DFT results

YCo(CN)6 (P63/mmc), electrons | r2SCAN + spin-orbit coupling | maximum power factor per unit relaxation time (PF/τ) at room temperature: 3.4 ×10¹⁰ W/(m K² s) | maximum power factor per unit relaxation time (PF/τ) at 600 K: 6.2 ×10¹⁰ W/(m K² s) | maximum power factor per unit relaxation time (PF/τ) at 900 K: 8.6 ×10¹⁰ W/(m K² s)
ZnBaS2 (Pnma, no. 62), electrons | HSE06 + spin-orbit coupling | (PF/τ)_max (300 K, abs(S) ≥ 100 μV/K): 3.1 ×10¹⁰ W/(m K² s)